formula & space group & functional & remark & Pugh's ratio B/G & speed of longitudinal sound waves [km s⁻¹] & transverse speed of sound [km s⁻¹] & average elastic wave velocity vm [km s⁻¹] & TD [K] & κ_min [W/m-K] \\
\hline
LaY2Al3 & #123 & r²SCAN & metallic, and in good metals electrons carry most of the heat & 1.68 & 4.92 & 2.83 & 3.14 & 321 & 0.69 \\
CaV2O6·4H2O & P-1 & r²SCAN & - & 2.58 & 5.28 & 2.67 & 2.99 & 414 & 1.3 \\
ordered Hf0.75Ti0.25Fe & #123 & r²SCAN & metallic, and in good metals electrons carry most of the heat & 1.81 & 5.05 & 2.85 & 3.17 & 385 & 1.0 \\
Pt7AlSi2 & #139 & r²SCAN & metallic, and in good metals electrons carry most of the heat & 3.00 & 4.63 & 2.22 & 2.50 & 301 & 0.82 \\
YCoSi & #129 & r²SCAN & metallic, and in good metals electrons carry most of the heat & 1.57 & 5.66 & 3.32 & 3.68 & 422 & 1.0 \\
YRhF6 & R-3 & r²SCAN & - & 0.88 & 3.18 & 2.14 & 2.34 & 285 & 0.69 \\
C6H10O & #19 & r²SCAN+rVV10 & - & 1.82 & 3.97 & 2.24 & 2.49 & 374 & 1.2 \\
ordered K0.5Na0.5PbCl3 & #146 & r²SCAN+rVV10 & - & 4.39 & 2.86 & 1.19 & 1.35 & 129 & 0.30 \\
SrPd4As2 & #136 & r²SCAN & metallic, and in good metals electrons carry most of the heat & 2.81 & 4.49 & 2.21 & 2.48 & 282 & 0.72 \\
Zr4Si3Sb5 & #115 & r²SCAN & metallic, and in good metals electrons carry most of the heat & 1.36 & 5.52 & 3.36 & 3.72 & 399 & 0.89 \\
LiBiPd2O4 & #129 & r²SCAN & - & 2.72 & 4.00 & 1.99 & 2.23 & 282 & 0.80 \\
GeSb & #12 & r²SCAN+rVV10 & - & 1.39 & 3.28 & 1.99 & 2.20 & 215 & 0.44 \\
Mg3Ag3Zn2Ga & #189 & r²SCAN & metallic, and in good metals electrons carry most of the heat & 2.30 & 4.23 & 2.22 & 2.48 & 287 & 0.73 \\
C5H13N3O5 & P21 & r²SCAN+rVV10 & - & 2.36 & 4.63 & 2.41 & 2.69 & 398 & 1.3 \\
C24H24B2O6 & #2 & r²SCAN+rVV10 & - & 1.97 & 4.21 & 2.32 & 2.58 & 372 & 1.2 \\
CaNiZn & #12 & r²SCAN & metallic, and in good metals electrons carry most of the heat & 2.20 & 4.35 & 2.31 & 2.58 & 286 & 0.69 \\
MnRuRh4 & #123 & r²SCAN & metallic, and in good metals electrons carry most of the heat & 1.63 & 6.19 & 3.60 & 3.99 & 498 & 1.3 \\
WCr4Al & #216 & r²SCAN & metallic, and in good metals electrons carry most of the heat & 2.22 & 6.62 & 3.51 & 3.92 & 501 & 1.4 \\
Ca5Ge3O & I4/mcm & r²SCAN & - & 1.30 & 5.07 & 3.13 & 3.45 & 354 & 0.75 \\
YPt5 & #191 & r²SCAN & metallic, and in good metals electrons carry most of the heat & 2.56 & 4.39 & 2.23 & 2.50 & 283 & 0.72 \\
Tm2CdGe2 & P4/mbm & r²SCAN & metallic, and in good metals electrons carry most of the heat & 1.56 & 4.13 & 2.43 & 2.69 & 289 & 0.65 \\
Mg2ZnGa3 & #8 & r²SCAN & metallic, and in good metals electrons carry most of the heat & 2.16 & 4.52 & 2.42 & 2.70 & 306 & 0.75 \\
Sr2SiTe2S2 & #11 & r²SCAN+rVV10 & - & 1.77 & 3.83 & 2.17 & 2.42 & 236 & 0.49 \\
Sc4TiRu5 & #123 & r²SCAN & metallic, and in good metals electrons carry most of the heat & 2.41 & 5.78 & 2.99 & 3.35 & 397 & 1.0 \\